Task: estimate the r2SCAN+rVV10 result for the reaction Ga(CH3)3(g) → Ga(CH3)2* + CH3* (dissociative adsorption; Ga(CH3)2 goes to the Sb atom and CH3 to the Ga atom) at two bonded surface atoms (bare Ga and bare Sb) on clean GaAs(110) (1.35 nm² cell).
Answer: length of the new Ga-Sb bond in the product 2.62 Å and length of the new C-Ga bond in the product 1.97 Å